Calculated properties

Within r²SCAN, hexagonal Ti$_3$PN$_2$ (space group P6$_3$/mmc, hexagonal) is found to have a V$_{zz}$ at the P nucleus of -3.18 ×10²¹ V/m², a phosphorus electric field gradient (EFG) asymmetry parameter of 0.00, a V$_{zz}$ at the N nucleus of -0.10 ×10²¹ V/m², a nitrogen electric field gradient (EFG) asymmetry parameter of 0.00, an abs(C$_Q$) for N of 0.051 MHz and a highest-frequency N NQR line of 0.038 MHz.

Within r²SCAN, orthorhombic CaY$_3$In$_2$ (space group Pmma, orthorhombic) is found to have a V$_{zz}$ at the Ca nucleus of 0.42 ×10²¹ V/m², a calcium electric field gradient (EFG) asymmetry parameter of 0.81, an abs(C$_Q$) for Ca of 0.416 MHz and a highest-frequency Ca NQR line of 0.083 MHz.

Within r²SCAN, monoclinic Ag$_2$TiV$_2$Se$_6$ (space group C2/m, monoclinic) is found to have a V$_{zz}$ at the Ag nucleus of -3.52 ×10²¹ V/m², a silver electric field gradient (EFG) asymmetry parameter of 0.80, a V$_{zz}$ at the Ti nucleus of 2.59 ×10²¹ V/m², a titanium electric field gradient (EFG) asymmetry parameter of 0.27, an abs(C$_Q$) for Ti of 15.5 MHz and a highest-frequency Ti NQR line of 3.29 MHz.

monoclinic CsCu$_2$TcI$_8$ (space group C2/m, monoclinic) was studied in r2SCAN+U+rVV10, where its V$_{zz}$ at the Cs nucleus equals 6.05 ×10²¹ V/m², its cesium electric field gradient (EFG) asymmetry parameter equals 0.42, its abs(C$_Q$) for Cs equals 0.502 MHz, its highest-frequency Cs NQR line equals 0.106 MHz, its V$_{zz}$ at the Cu nucleus equals -1.33 ×10²¹ V/m² and its copper electric field gradient (EFG) asymmetry parameter equals 0.18.

Mg15In4Ga (space group P4/mmm) was studied in r²SCAN, where its V$_{zz}$ at the Ga nucleus equals 0.27 ×10²¹ V/m², its gallium electric field gradient (EFG) asymmetry parameter equals 0.00, its abs(C$_Q$) for Ga equals 1.11 MHz and its highest-frequency Ga NQR line equals 0.555 MHz.

Mg4PtSi2 (space group R-3m) was studied in r²SCAN, where its V$_{zz}$ at the Si nucleus equals -2.21 ×10²¹ V/m² and its silicon electric field gradient (EFG) asymmetry parameter equals 0.00.

Within r²SCAN, tetragonal Ca$_2$Pd$_4$AuSb$_3$ (space group P-4m2, tetragonal) is found to have a V$_{zz}$ at the Ca nucleus of 0.62 ×10²¹ V/m², a calcium electric field gradient (EFG) asymmetry parameter of 0.28, an abs(C$_Q$) for Ca of 0.607 MHz and a highest-frequency Ca NQR line of 0.129 MHz.

Ca2Rh5AlSi2 (space group P4/mbm) was studied in r²SCAN, where its V$_{zz}$ at the Ca nucleus equals 3.59 ×10²¹ V/m², its calcium electric field gradient (EFG) asymmetry parameter equals 0.76, its abs(C$_Q$) for Ca equals 3.54 MHz, its highest-frequency Ca NQR line equals 0.712 MHz, its V$_{zz}$ at the Al nucleus equals 1.37 ×10²¹ V/m² and its aluminum electric field gradient (EFG) asymmetry parameter equals 0.00.

Within r²SCAN, orthorhombic Hf$_2$ZrCo (space group Cmcm, orthorhombic) is found to have a V$_{zz}$ at the Hf nucleus of -4.91 ×10²¹ V/m², a hafnium electric field gradient (EFG) asymmetry parameter of 0.35, an abs(C$_Q$) for Hf of 400 MHz, a highest-frequency Hf NQR line of 84.7 MHz, a V$_{zz}$ at the Zr nucleus of 4.37 ×10²¹ V/m² and a zirconium electric field gradient (EFG) asymmetry parameter of 0.11.

monoclinic Cu$_2$CoCl$_5$ (space group Cm, monoclinic) was studied in r2SCAN+U+rVV10, where its V$_{zz}$ at the Cu nucleus equals -7.38 ×10²¹ V/m², its copper electric field gradient (EFG) asymmetry parameter equals 0.52, its abs(C$_Q$) for Cu equals 39.2 MHz, its highest-frequency Cu NQR line equals 20.5 MHz, its V$_{zz}$ at the Co nucleus equals -7.30 ×10²¹ V/m² and its cobalt electric field gradient (EFG) asymmetry parameter equals 0.53.

cubic Fe$_{15}$Ni (space group Pm-3m, cubic) was studied in r²SCAN, where its V$_{zz}$ at the Ni nucleus equals 0.00 ×10²¹ V/m².

Within r2SCAN+rVV10, tetragonal InPS$_4$ (space group P-42c, tetragonal) is found to have a V$_{zz}$ at the S nucleus of 18.0 ×10²¹ V/m², a sulfur electric field gradient (EFG) asymmetry parameter of 0.75, an abs(C$_Q$) for S of 30.2 MHz and a highest-frequency S NQR line of 16.5 MHz.